Task: estimate the r²SCAN result for orthorhombic ordered Mg1.5Zn1.5Au (Cmcm, orthorhombic).
Answer: worst-axis resistivity scaling figure of merit ρ0 × λ 15.6 ×10⁻¹⁶ Ω m²

Task: estimate the r²SCAN result for Ta2CuP (P21/m).
Answer: imaginary part of the interband dielectric function at 3 eV 17 and imaginary part of the interband dielectric function at 5 eV 11

Q: What does r²SCAN give for tetragonal AmMg2H6 (P4/mmm, tetragonal)?
A: The E_form is -0.4 eV per atom.

Q: What does r²SCAN give for triclinic Ag9Si2O8(NO3) (P1, triclinic)?
A: The shear elastic modulus is 13.8 GPa, the modulus of elasticity in tension is 39.2 GPa, the Poisson ratio (ν) is 0.42, the volumetric mass density is 6.34 g/cm³, the K is 67.5 GPa and the universal elastic anisotropy index is 1.4.

Task: estimate the r²SCAN+U+rVV10 result for monoclinic Ni(NH3)6(I3)2 (C2/c, monoclinic).
Answer: mean Bader basin volume V_Bader of Ni 9.5 Å³, mean Bader basin volume V_Bader of N 15.1 Å³, mean Bader basin volume V_Bader of H 4.3 Å³ and mean Bader basin volume V_Bader of I 48.5 Å³

Task: estimate the HSE06 result for Sc8Te4Se3S (R-3m).
Answer: calculated band gap in the presence of spin-orbit coupling 0.00 eV

Task: estimate the r²SCAN+U+rVV10 result for Mn2VI6 (C2/m).
Answer: volume 34 A^3/atom

Task: estimate the r²SCAN result for rhombohedral La2Cu2Zn15 (R-3m, rhombohedral).
Answer: calculated bandgap energy 0.0 eV

Q: What does r²SCAN give for Cu2CdSnSe2S2 (C2)?
A: The shear elastic modulus is 23.7 GPa, the modulus of elasticity in tension is 63.5 GPa, the Poisson ratio (ν) is 0.34, the volumetric mass density is 5.28 g/cm³, the K is 65.8 GPa and the universal elastic anisotropy index is 0.95.

Task: estimate the r²SCAN+rVV10 result for monoclinic KBa2LaS4 (P2/m, monoclinic).
Answer: hole effective mass along the b axis 0.91 m_0, effective hole mass 12° away from the [101] direction 1.5 m_0 and effective hole mass 12° away from the [10−1] direction 3.0 m_0

Task: estimate the r²SCAN+U result for Li3Ni(PO4)2 (C2/m).
Answer: volume 9 A^3/atom

Q: What does r²SCAN give for orthorhombic Ti2NiGa3 (Pmm2, orthorhombic)?
A: The elastic stiffness constant C11 is 206 GPa, the elastic stiffness constant C12 is 75.4 GPa, the elastic stiffness constant C13 is 76.3 GPa, the elastic stiffness constant C22 is 255 GPa, the elastic stiffness constant C23 is 113 GPa and the elastic stiffness constant C33 is 256 GPa.